Simulation summary

When BiInNa2Cl6 (R3) is calculated with DFT-HSE06, the E_form is -1.4 eV atom⁻¹.
When HfSn4S8Se2 (C2/m) is calculated with rev-vdW-DF2, the E_form is -0.7 eV atom⁻¹.
We ran DFT-r2SCAN on In2NBi (P4/nmm) and found that its E_form is 0.2 eV atom⁻¹.
When V2MoTe6 (C2/m) is calculated with SevenNet-0 (machine-learned potential) (remark: doubtful: it includes the strain energy of another functional's geometry), the E_form is -0.4 eV atom⁻¹.
We ran r2SCAN+rVV10 on Co2AuCuSn4 (P-3m1) and found that its E_form is 0.0 eV atom⁻¹.
We ran MACE-MPA-0 (machine-learned potential) on Ti2PdAuGa4 (Amm2) (remark: doubtful: it relaxed to a cell whose proportions differ from the given one's by over 8%) and found that its E_form is -0.4 eV atom⁻¹.
We ran DFT-PBEsol on Pd2Ni2Fe7Mn3 (P4mm) (remark: doubtful) and found that its E_form is 0.0 eV atom⁻¹.
We ran DFT-PBEsol on Zn7CdSe8 (P3m1) and found that its E_form is -0.6 eV atom⁻¹.
We ran DFT-r2SCAN on In3Al4AsSb6 (R3m) and found that its E_form is -0.3 eV atom⁻¹.
We ran WC on Zn4SnMgO6 (P3) (remark: doubtful: it includes the strain energy of another functional's geometry) and found that its E_form is -1.6 eV atom⁻¹.
When Ti2SiPTe2 (P-4m2) is calculated with MS1 (remark: doubtful: it includes the strain energy of another functional's geometry), the E_form is -0.7 eV atom⁻¹.
We ran DFT-r2SCAN on LaNiAl (P-6m2) and found that its E_form is -0.4 eV atom⁻¹.